Nb4GeC2Sb (P-6m2), neutral Sb interstitial, 32-atom cell, from the pure elements
functional: r2SCAN+SOC
remark: doubtful: it includes the strain energy of another functional's geometry
E_f: 3.92 eV